Computed values

Within HSE, GeSb6S10 [R-3m] (-3% biaxial strain in the (0001) plane) is found to have a calculated E_gap of 0.81 eV.